Calculated properties

Formula & Symmetry & System & Method & Remark & Result \\
\hline
the reaction WF6(g) + 3/4 Si2H6(g) → W(s) + 3/2 SiF4(g) + 9/4 H2(g) & - & - & CCSD(T) with measured sublimation enthalpies & - & reaction enthalpy at 298 K -6.59 eV \\
amorphous In-Ga mixed oxide with a molar In-to-Ga ratio of 1:1 & - & O atom (bonded to 1 In and 2 Ga; 2.56 Å from the defect) at interstitial H (charge -1; as H on metal; nearest metals Ga at 1.8 Å, In at 2.1 Å, In at 2.3 Å, In at 3.0 Å and Ga at 3.3 Å) & LAK on r²SCAN geometries & such values missed their lab check; a learned potential made the glass; usually not the lowest form at this charge & electric quadrupole coupling constant C_Q of the O-17 nucleus 3.81 MHz \\
H-terminated Si(100)-(2×1) with one H per dimer atom & - & reaction Si-H* + AlCl3 → Si-Cl* + AlHCl2 (ligand's swap with surface hydrogen), simulation box cross-sectional area: 1.18 nm2 & transition-state theory on rev-vdW-DF2//r²SCAN+rVV10 & not checked against measurements; the products lie above the transition state & log10 of the rate constant (s⁻¹) for reaction from the adsorbed state at 300 °C 5.7; log10 of the rate constant (s⁻¹) for reaction from the adsorbed state at 400 °C 6.7 \\
Ga$_{7}$AlAs$_{8}$ & F$\bar{4}$3m, no. 216 & K at the Ga position (KGa), ordered-alloy host, Wyckoff position 24g, coordinated by 4 As atoms (mean bond length 2.46 Å) & HSE06 & a further charge may be stable & highest stable defect charge state 0.00 e; lowest stable defect charge state -2 e \\
Ge(110) whose top-layer Ge atoms each carry one F & - & etch step (*Ge)GeF3 + Br(g) → *Ge• + GeBrF3(g) (Br• breaking the last Ge-Ge back bond; once the site has reacted with 2 F2), periodic surface cell, 1.36 nm² in area & r²SCAN+rVV10 & this method missed its lab check on barriers; semilocal DFT tends to lower or remove radicals' barriers & barrier height measured from the adsorbed state 0.27 eV \\
CuAu-I ordered InGaAs2 & P-4m2 & Br migration by the interstitial mechanism, an ordered alloy, path: the lowest for long-range travel within one plane, charge +1 & PBEsol & a rival form or path lies close; not checked against measurements & lowest eigenvalue of the saddle-point elastic dipole tensor relative to the orientation-averaged ground state (positive for lattice expansion) -5.6 eV; intermediate principal value of the saddle-point elastic dipole tensor relative to the orientation-averaged ground state (positive = expansive) -2.1 eV; largest eigenvalue of ΔP$_{ij}$ = P$_{ij}$(saddle) − ⟨P$_{ij}$(ground state)⟩ averaged over orientations (positive for lattice expansion) 9.6 eV \\
Si$_{2}$N$_{2}$O (amorphous, surface groups per nm²: 1.7 NH$_{2}$, 3.4 OH, 3.4 NH) & - & etch step (*N)(*O)2Si(NH2) + HF(g) + HF(g) → (*N)(*O)SiF(NH2) + *OH + HF(g) (HF breaking the Si-O back bond, with a second HF as the proton's relay), attack on the 1.63 Å bond of the Si with pre-reaction bonds to O (1.63, 1.64 Å) and N (1.71, 1.72 Å), in a cell of 1.18 nm² & r²SCAN+rVV10 & not checked against measurements; its edge-sharing tetrahedra may be unusually reactive; one patch of a glass that a learned potential made; one site of one small amorphous model; the surface is metastable, as it has a lower form & energy of the separated products relative to the separated reactants -0.43 eV; energy change on forming the adsorbed products from the separated reactants -1.16 eV \\
amorphous In-Ga oxide (In:Ga = 2:1) & - & Ga atom (bonded to 4 O; 2.60 Å from the defect) at interstitial H (charge -1; as a hydroxyl; nearest metals In at 2.5 Å, Ga at 2.6 Å, In at 2.6 Å, In at 2.7 Å and In at 3.3 Å) & r2SCAN & such values missed their lab check; a learned potential made the glass; metals trap two of the electrons, and in HSE06 such forms are almost never as stable as charge +1 & ⁷¹Ga quadrupole coupling constant (C_Q) 15.3 MHz; asymmetry parameter of the nuclear quadrupole interaction 0.29 \\
β-Si$_{3}$N$_{4}$(0001) with surface densities of 6.0 nm⁻² for NH$_{2}$ and 6.0 nm⁻² for NH & - & band of the symmetric N-H stretch of weakly hydrogen-bonded NH2 bonded to Si (one mode per cell) at the reacting site after the step N-H* + N-Hf(NH2)3* → (N)2Hf(NH2)2* + NH3 (earlier: HfCl4 binds at N-H and loses Cl as HCl, then NH3 replaces the grafted group's Cl with NH2, releasing HCl (three times)), computational cell 1.5 nm² in area & PBEsol & not checked against measurements; the product may have lower forms; rough, from few k-points & total in-plane IR intensity per cell (both components added) 150 km/mol \\
isolated Ta adatom at the B-type step (triangular microfacet) on Ru(0001) & - & - & PBEsol & - & distance to the nearest Ru atom at the step's foot 2.43 angstrom; AIM atomic charge at the step's foot 0.90 e; magnitude of the Hirshfeld spin moment at the step's foot 0.00 Bohr magnetons \\
the reaction SiClI3* → SiClI2* + I* on Co/Si-terminated CoSi2(110) & - & - & r²SCAN+rVV10//rev-vdW-DF2 & the same calculation in rev-vdW-DF2 missed its lab check & forward activation barrier from the adsorbed reactant 0.20 eV; saddle-point energy with respect to the gaseous reactant -1.04 eV \\
adsorbed Al monomer on clean ZrO$_{2}$($\bar{1}$11) (monoclinic phase) & - & - & transition-state theory on r²SCAN+rVV10 & this method missed its lab check on barriers & Γ$_{hop}$ per path in the second easiest direction at 25 °C 2.2e-05 s⁻¹; Γ$_{hop}$ per path in the second easiest direction at 100 °C 0.081 s⁻¹; Γ$_{hop}$ per path in the second easiest direction at 250 °C 940 s⁻¹; Γ$_{hop}$ per path in the second easiest direction at 400 °C 170000 s⁻¹ \\
a-ZrSiO$_{4}$ & - & reaction Zr-O + NH3 → Zr-NH2 + H-O of one molecule with one Zr-O bond, barrier top at a typical 2.19 Å bond, attacked Zr 7-fold coordinated by O, leaving O bound to 1 Si and 2 Zr at 102° and 105° to the bond & r²SCAN+rVV10 & a learned potential made the glass; other bonds change too; leaves out any barrier to the bond's final parting & Bader charge on the attacked Zr atom 2.60 e; Bader charge on the leaving O atom -1.49 e; atoms-in-molecules (AIM) net charge of the molecule's nitrogen -1.48 e; Bader charge q(H) of the transferred atom 0.64 e \\
α-cristobalite SiO$_{2}$(101) surface with 2.4 trimethylsiloxy and 2.4 OH groups per nm² & - & band of the bend of OH bonded to Si (mixed with the rock of CH3 bonded to Si; 2 modes per cell) at the reacting site before the step O-H* + HfCl4 → O-HfCl3* + HCl, computational cell 1.6 nm² in area & r²SCAN+rVV10 & not checked against measurements; one of several forms of this termination & infrared intensity I$_{⊥}$ (per cell, field perpendicular to the surface plane) 210 km/mol \\
bare a-Al$_{2}$O$_{3}$ & - & etch step CH3Cl(g) → CH3 (on 1 O) + Cl (on 1 Al), with the surface's O-Al and O-Al formed, and O-Al parted (CH3Cl breaking its C-Cl bond), simulation box with 1.11 nm² in-plane area & r²SCAN+rVV10 & not checked against measurements; one patch of a glass that a learned potential made & ΔE$_{ads}$ prior to reaction (< 0 when bound) -0.85 eV; reaction energy from separated reactants to product -1.63 eV \\
amorphous In-Ga mixed oxide with a molar In-to-Ga ratio of 3:1 & - & Ga atom (neighbours O at 1.83, 1.87 and 1.96 Å; H at 1.53 Å; nearest metal In at 3.04 Å; 1.53 Å from the defect) at an O vacancy holding two H (charge 0; as two H on metals; the missing O was bonded to 2 In and 2 Ga; nearest metals Ga at 1.8 Å, In at 2.3 Å, Ga at 2.5 Å, In at 2.6 Å and Ga at 3.5 Å) & r2SCAN & not checked against measurements; a learned potential made the glass; with the core hole its sign may differ & initial-state Ga 1s core-level shift (CLS) from the mean Ga binding energy in the defect-free film -0.19 eV; initial-state ΔBE(Ga 1s) vs. the same atom without the defect -0.45 eV \\
GaN & - & B-In pair (BGa–InGa), minimum-energy configuration at every charge state & DD-r²SCAN & not checked against measurements & (+/0) defect level above the top of the valence band 0.40 eV; pressure derivative of the (+1/0) level position above the valence-band maximum -43 meV/GPa; ∂(E$_{CBM}$ − ε(+1/0))/∂P 81 meV/GPa \\
TiSi$_{2}$ & Fddd, no. 70 & randomly distributed substitutional Sb on Si sites, c = 11.9/100 per lattice site, or 18% relative to Si sites only & r²SCAN on PBEsol geometries & - & N(E$_{F}$) 0.21 states/(eV atom) \\
first intermediate in the aqueous cleavage of the Si-C bond of SiF3-C≡CH (a cluster model of a low-k film, as made or after a plasma) by OH⁻ & - & 3 further explicit waters, etchant at 1 mol/L, associative path; at this point: adduct & ωB97M-V/SMD//B3LYP-D4 & - & Wiberg index of the scissile Si–C bond to the leaving group 0.70; partial charge on the central Si from IAO population analysis 1.91 e; IAO partial charge of the leaving carbon atom -0.48 e; Si-O Wiberg bond order (new bond) 0.76 \\
Mo(110) (clean surface) & - & surface Mo atom (bonded to H and 10 Mo, and to B of the adsorbate; level with the adsorbate-free surface's top heavy atom; one of 3 alike) beside intact adsorbed BH3, 0.89 nm⁻² coverage & r²SCAN on r²SCAN+rVV10 geometries & - & Q$_{Bader}$ of Mo (ground state) 0.18 e; Bader charge on core-ionised Mo, counting the hole's positive charge -0.28 e; range (max − min) of Mo 3d5/2 shifts over like atoms in the initial-state approximation 0.09 eV \\
antimony-doped 2H-WS$_{2}$ (P63/mmc) at a doping concentration of 2.3×10²¹ cm⁻³ (6.25% of S sites) & - & layered crystal in bulk form, neutral dopant superlattice, r2SCAN+rVV10 cell parameters of the undoped host, SOC excluded & LAK on r²SCAN+rVV10 geometries & not checked against measurements; its carriers are neither clearly free nor bound & energy of the conduction valley at 0.25 of the way from K to H relative to the band edge in the undoped host 0.162 eV \\
tetragonal rutile SnO$_{2}$ & - & Cu at the Sn position (CuSn), charge 0, spin 3/2, about C2v symmetry, nucleus: O with 1 Cu at 1.92 Å and 2 Sn at 2.05 Å, 1.92 Å from the atom with the most spin & r²SCAN on HSE06 geometries & the ground state is unsure; in a test radical the isotropic part was over 25% off the all-electron value & isotropic hyperfine parameter a for ¹⁷O -27.4 MHz; ¹⁷O anisotropic hfi parameter (A∥ − a)/2 -8.22 MHz \\
amorphous Ga-Zn oxide (Ga:Zn = 5:1) & - & O atom (bonded to 3 Ga at 1.86 to 1.92 Å), defect-free, quenched sample 7 & r2SCAN & such values missed their lab check; a learned potential made the glass & electric quadrupole coupling constant C_Q of the O-17 nucleus 5.08 MHz; asymmetry parameter of the nuclear quadrupole interaction 0.65 \\
slab model of the monoclinic HfO$_{2}$ (001) surface (P21/c, free-standing, 6 cation layers) & - & p(2×1), clean surfaces, 1 Zr on Hf sites per 53 Å², dopants one cation layer below the surface & one-shot HSE06 on r²SCAN+rVV10 orbitals and geometries & the same calculation in r2SCAN+rVV10 missed its lab check & segregation energy from the film's middle (negative if favorable) -0.008 eV per Zr \\
hydroxylated m-HfO$_{2}$($\bar{1}$11) with 2.3 terminal and 2.3 bridging OH groups per nm² & - & band of the bend of OH bonded to two Hf (mixed with the Hf-O stretch of OH bonded to two Hf; the 4th highest in wavenumber of 4 such; one mode per cell) at the reacting site after the step (O)2HfCl2* + H2O → (O)2HfCl(OH)* + HCl (earlier: HfCl4 binds at O-H and loses Cl as HCl, then the grafted group loses Cl as HCl to another O-H), computational cell 1.3 nm² in area & rev-vdW-DF2 & such values missed their lab check in r2SCAN+rVV10; the product may have lower forms; less sure, as it couples to atoms that were held & ω$_{harm}$ 612 cm^-1 \\
CHCHCCH(O)CH$_{2}$CHCC* fragmentation step giving CHCHCCHO* + CH$_{2}$CHCC* on an Rh(100) slab & - & - & RPBE//rev-vdW-DF2 & - & forward activation barrier from the adsorbed reactant 0.59 eV \\
H2 adsorbed on Al-terminated γ-TiAl(110) precovered with 10.2 CH3 per nm² & - & slab area 1.37 × 10⁻¹⁴ cm² per cell & optB88-vdW//rev-vdW-DF2 & the same calculation in rev-vdW-DF2 missed its lab check on clean surfaces; the surface itself rearranges; the layer rearranges into a lower form than its reference; the layer has a lower arrangement that the search missed; may include a further rebuilding of the surface & adsorbate binding energy (negative = attractive) -0.12 eV; coverage-induced change in adsorption energy from the clean surface (positive if weaker) -0.07 eV \\
amorphous In-Zn mixed oxide with a molar In-to-Zn ratio of 1:1 & - & O atom (bonded to 2 In and 2 Zn; 3.86 Å from the defect) at interstitial H (charge +1; as a hydroxyl; nearest metals Zn at 2.3 Å, Zn at 2.3 Å, Zn at 2.6 Å, In at 2.6 Å and In at 2.8 Å) & LAK on r²SCAN geometries & such values missed their lab check; a learned potential made the glass & electric quadrupole coupling constant C_Q of the O-17 nucleus -1.79 MHz \\
Si-O bond breaking by HF$_{2}$⁻(aq) in SiO$_{2}$ modeled as a Si(OH)$_{3}$-OSiH$_{3}$ cluster & - & explicit solvation by 6 further H2O, 1 mol dm⁻³ etchant, by an associative mechanism & PBE0-D3(BJ)/SMD//B3LYP-D4 & this method missed its lab check; the change with temperature is unreliable & lg(k/s⁻¹) per bond from Eyring theory at 80 °C and c(etchant) = 1 mol/L 3.1 \\
ZrCp(NMe2)3 adsorbed on a free monolayer of WSe2 & - & 0.66 intact molecules per nm² & r²SCAN+rVV10 & - & minimum non-bonding separation of adsorbate H from surface Se 2.91 angstrom; largest adsorption-induced change in Zr-C bond length -0.053 angstrom; largest adsorption-induced change in Zr-N bond length 0.024 angstrom \\
HfF$_{4}$($\bar{1}$11) & - & reaction Hf* + 4 F* + 3 Si(CH3)3(OCH3)(g) → Hf vacancy + HfF(OCH3)3(g) + 3 SiF(CH3)3(g) at a top Hf atom (originally bonded to 6 F), periodic surface cell, 1.78 nm² in area & HSE06-D3(BJ)//r²SCAN+rVV10 & r2SCAN+rVV10 missed its lab check on which materials etch & ΔE$_{overall}$ per atom removed 2.45 eV \\
additional B atom in a-Ti$_{37}$Al$_{27}$C$_{36}$ & - & average over simulation cells, zero-point energy not included & PBEsol on rescaled r²SCAN geometries & not checked against measurements; a most stable site has a host atom moved to another place, and a lower one may have been missed; for H in metallic glasses such barriers are mostly above the measured ones; a learned potential made the glass & diffusion energy barrier 2.44 eV \\